Simulation summary

According to PET-OMat-S (machine-learned potential), hexagonal HfNbN$_2$ (space group P$\bar{6}$m2, No. 187) has an E$_f$ of -1.42 eV atom⁻¹. According to RPBE, tetragonal Ba$_2$AlTaO$_6$ (space group P4/mmm, No. 123) (remark: doubtful: it includes the strain energy of another functional's geometry) has an E$_f$ of -2.70 eV atom⁻¹. According to r2SCAN+rVV10, rhombohedral PbBiSbSe$_4$ (space group R3m, No. 160) has an E$_f$ of -0.41 eV atom⁻¹. At the GGA-PBEsol level, orthorhombic Ga$_4$P$_3$Sb (space group Amm2, No. 38) (remark: doubtful: it includes the strain energy of another functional's geometry) shows an E$_f$ of -0.26 eV atom⁻¹. At the GGA-PBEsol level, ErNbO2 (space group R-3m) shows an E$_f$ of -2.32 eV atom⁻¹. At the SevenNet-0 (machine-learned potential) level, hexagonal SmKO$_2$ (space group P6$_3$/mmc, No. 194) shows an E$_f$ of -2.47 eV atom⁻¹. According to GGA-PBEsol, trigonal Ag$_2$HgTiO$_4$ (space group P$\bar{3}$m1, No. 164) has an E$_f$ of -0.99 eV atom⁻¹. At the GGA-PBE level, Cd4CCl4 (space group I4/mmm) shows an E$_f$ of -0.28 eV atom⁻¹. According to GGA-PBE, rhombohedral Cd$_7$SeTe$_6$ (space group R$\bar{3}$m, No. 166) has an E$_f$ of -0.30 eV atom⁻¹. According to r2SCAN meta-GGA, cubic KLaHf$_2$O$_6$ (space group Fm$\bar{3}$m, No. 225) (remark: doubtful: it includes the strain energy of another functional's geometry) has an E$_f$ of -3.55 eV atom⁻¹. According to PET-MAD-S 1.6 (machine-learned potential), rhombohedral Ge$_2$BiSbTe$_5$ (space group R3m, No. 160) (remark: doubtful: it includes the strain energy of another functional's geometry) has an E$_f$ of -0.12 eV atom⁻¹. According to DFT-LDA, orthorhombic Ag$_3$In (space group Cmmm, No. 65) (remark: doubtful: it includes the strain energy of another functional's geometry) has an E$_f$ of 0.14 eV atom⁻¹. According to PBE+D3(BJ), trigonal Sn$_2$S$_3$Se (space group P3m1, No. 156) has an E$_f$ of -0.21 eV atom⁻¹. According to GGA-PBE, rhombohedral LiSbS$_3$ (space group R3c, No. 161) has an E$_f$ of -0.35 eV atom⁻¹. According to SevenNet-0 (machine-learned potential), monoclinic SnGe$_3$Se$_2$Te$_2$ (space group Pm, No. 6) (remark: doubtful: it includes the strain energy of another functional's geometry) has an E$_f$ of -0.21 eV atom⁻¹. According to DFT-LDA, monoclinic SbNiS$_3$ (space group C2/m, No. 12) has an E$_f$ of -0.24 eV atom⁻¹. At the PBE+D3(BJ) level, Au5Sn (space group R32) (remark: doubtful: it includes the strain energy of another functional's geometry) shows an E$_f$ of -0.07 eV atom⁻¹. In the lab, Au5Sn (R32) shows a formation enthalpy of -34.8 kJ/mol (ζ′, hcp). According to GGA-PBEsol, monoclinic HfTi$_3$O$_8$ (space group Cm, No. 8) has an E$_f$ of -3.25 eV atom⁻¹. At the GGA-PBE level, Hf2CoRu3Si4 (space group C222) shows an E$_f$ of -0.72 eV atom⁻¹. At the GGA-PBEsol level, Cs2LiBiBr6 (space group P4/mmm) shows an E$_f$ of -1.43 eV atom⁻¹. According to SevenNet-0+D3(BJ) (machine-learned potential), monoclinic YSc$_4$InN$_6$ (space group Cm, No. 8) has an E$_f$ of -1.70 eV atom⁻¹. At the GGA-PBE level, rhombohedral LaBi$_2$FeO$_6$ (space group R3, No. 146) shows an E$_f$ of -1.69 eV atom⁻¹. At the LAK level, 1T-SnSSe (remark: doubtful: it includes the strain energy of another functional's geometry) shows an E$_f$ of -0.39 eV atom⁻¹. According to r2SCAN+rVV10, orthorhombic KScPb$_2$O$_6$ (space group Amm2, No. 38) (remark: doubtful: it includes the strain energy of another functional's geometry) has an E$_f$ of -1.68 eV atom⁻¹. According to GGA-PBE, tetragonal HfWO$_5$ (space group I4mm, No. 107) (remark: doubtful: it includes the strain energy of another functional's geometry) has an E$_f$ of -2.69 eV atom⁻¹. At the GGA-PBEsol level, tetragonal BaPbSn$_2$O$_6$ (space group I4mm, No. 107) shows an E$_f$ of -1.91 eV atom⁻¹. At the rev-vdW-DF2 level, tetragonal Cd$_2$TeS (space group P4/mmm, No. 123) shows an E$_f$ of -0.38 eV atom⁻¹. At the r2SCAN meta-GGA level, rhombohedral MgNi$_4$S$_8$ (space group R$\bar{3}$m, No. 166) (remark: doubtful: it includes the strain energy of another functional's geometry) shows an E$_f$ of -0.51 eV atom⁻¹. At the revPBE level, rhombohedral Zn$_2$HfGeO$_6$ (space group R3, No. 146) (remark: doubtful: it includes the strain energy of another functional's geometry) shows an E$_f$ of -1.89 eV atom⁻¹. At the GGA-PBE level, orthorhombic BaSrNbZrO$_6$ (space group Pmmm, No. 47) (remark: doubtful: it includes the strain energy of another functional's geometry) shows an E$_f$ of -3.01 eV atom⁻¹. According to PET-OMat-S (machine-learned potential), tetragonal Fe$_2$Co$_3$Ni$_3$ (space group P$\bar{4}$m2, No. 115) has an E$_f$ of -0.04 eV atom⁻¹. At the GGA-PBE level, tetragonal FeMn$_2$CSi (space group P4/mmm, No. 123) shows an E$_f$ of -0.15 eV atom⁻¹.